Calculated properties

- 2H-MoTe2 (P63/mmc) with V on 3.12% of the Mo sites (4.1×10²⁰ cm⁻³), bulk layered crystal, periodic array of neutral dopants, at the undoped r2SCAN+rVV10 lattice, no spin-orbit coupling: r2SCAN on r2SCAN+rVV10 geometries (remark: not checked against measurements) μ(V) 0.08 Bohr magnetons, magnetic moment on the ligands of V -0.02 Bohr magnetons